Calculated properties

| Formula | Space group | Case | Functional | Remark | Result |
|---|---|---|---|---|---|
| ZnO2 (zinc dioxide) | Pa-3 | +1% (110) biaxial strain, out-of-plane dimension fixed | r²SCAN+D4 | - | softest optical mode frequency at q = 0 (negative if unstable) 130.6 cm-1; mean high-frequency relative permittivity 3.797; long-wavelength refractive index n_∞ averaged over polarisation directions 1.949 |
| Sc2SbTe | P4/mmm | - | HSE06 | - | density of states within about 0.2 eV of the Fermi energy 0.381 states/eV per atom; average Fermi velocity 6.643 10⁵ m/s |
| RhAlF6 (rhodium aluminum fluoride) | R-3 | - | r2SCAN | - | m_e* 4.65 m_e |
| Sr2AsBr | R-3m | +3.6% biaxial strain in the (0001) plane, other dimensions held | WC | - | strain energy 20.37 meV/atom; avg. in-plane stress (+ = tension) 2.619 GPa |
| W2VMo3Cr2 | I4mm | - | r2SCAN | - | mass density 11.70 g/cc; average nearest-neighbor distance 2.631 Å; unit-cell edge length a 4.334 Å; lattice constant c 12.25 Å; average bond length from Mo to its 8 closest atoms 2.671 Å; average bond length from V to its 8 closest atoms 2.642 Å |
| Mg4SSe2Te | R3m | - | PBEsol | without LO-TO splitting | highest-frequency Γ mode without LO–TO splitting 357 cm-1 |
| intermetallic Au2Ga | P6_3/mmc | - | HSE06 | - | density of states within about 0.2 eV of the Fermi energy 0.284 states/eV per atom; elastic modulus C11 83.24 GPa; elastic modulus C12 95.36 GPa; elastic modulus C13 98.79 GPa; elastic modulus C33 184.8 GPa; elastic modulus C44 63.95 GPa |
| intermetallic CaLaCeZn | I4/mmm | - | PET-OMat-S (machine-learned potential) | - | bulk modulus K 28 GPa |